Calculated properties

Cs₂NaGaBr₆ (Fm-3m, no. 225) was studied in hybrid DFT (HSE06) (remark: doubtful), where its hole conductivity effective mass (directional harmonic mean) equals 1.340 m0.
C₄H₈N₃O₄As (P1, no. 1) (at 0.5 GPa) was studied in DFT-LDA (remark: doubtful), where its hole conductivity effective mass (directional harmonic mean) equals 4.220 m0.
NaInGeS₄ (I-4, no. 82) was studied in DFT (PBEsol), where its hole conductivity effective mass (directional harmonic mean) equals 0.961 m0.
Within rVV10, C₆H₁₀N₂O₄ (Ibam, no. 72) (at 4 GPa) is found to have a hole conductivity effective mass (directional harmonic mean) of 4.526 m0.
Within DFT (PBEsol), CsK₂InBr₄ (I4/mmm, no. 139) (at 2 GPa) is found to have a hole conductivity effective mass (directional harmonic mean) of 0.346 m0.
ZrTiGe₂O₈ (I-4, no. 82) (+1.2% isotropic strain within the (001) plane) was studied in mBJ, where its hole conductivity effective mass (directional harmonic mean) equals 1.148 m0.
beta-TaNO (P21/c) (at 5 GPa) was studied in r2SCAN+SOC (remark: doubtful), where its hole conductivity effective mass (directional harmonic mean) equals 1.227 m0.
La2YBiO4Te2 (Amm2) (-3% uniaxial strain along [010], other dimensions held) was studied in DFT (PBEsol), where its hole conductivity effective mass (directional harmonic mean) equals 0.525 m0, its elastic strain energy equals 9.896 meV/atom and its uniaxial stress (tension positive) equals -5.174 GPa.
Within v2-sregTM, lithium aluminum disulfide (LiAlS₂) (R-3m, no. 166) is found to have a hole conductivity effective mass (directional harmonic mean) of 0.825 m0.
Within DFT (PBEsol), Ag₂Li₂TiS₄ (I-42m, no. 121) is found to have a hole conductivity effective mass (directional harmonic mean) of 1.055 m0.
Within rVV10, C₅H₄Br₂OS₂ (C2/c, no. 15) (at 2 GPa) is found to have a hole conductivity effective mass (directional harmonic mean) of 0.805 m0.
SrPtCl₆ (R-3m, no. 166) (lattice fixed to that of SrPtBr₆) was studied in optB88-vdW (remark: doubtful), where its hole conductivity effective mass (directional harmonic mean) equals 4.129 m0.